Calculated properties

ScPd3Au3 [R-3], 197Au Mössbauer spectrum; r2SCAN; quadrupole splitting ΔEQ of Au 1.15 mm/s; Vzz(Au) 10.7 ×10²¹ V/m²; asymmetry parameter of the electric field gradient at Au 0.28